Calculated properties

| Crystal | Space group | Functional | min. optical phonon freq. at Γ (imag. as negative) [1/cm] |
|---|---|---|---|
| Zr₃IrGa₅ | P6̄2m | PET-OMat-S (machine-learned potential) | 103.9 |
| Y₃NiIn₃Sn₂ | P6̄2m | PBEsol | 80.72 |
| Ta₅Ru₆Pt | Immm | MACE-MPA-0 (machine-learned potential) | 85.05 |
| Hf₄SnS₁₀ | C2/m | PET-OMAD-S+D3(BJ) (machine-learned potential) | 38.06 |